Simulation summary

## (111)-oriented polar orthorhombic Hf0.5Zr0.5O2 (space group Pca2_1) between short-circuited (0001)-oriented ruthenium electrodes, 6 cation planes thick, ordered alloy, at +1% biaxial strain, hcp Ru strained to fit the film, abrupt single-domain model, polarization counted from cubic fluorite
r2SCAN+rVV10 results
remark: not checked against measurements
normalized out-of-plane polarization P/P_bulk in the middle of the film: 110 %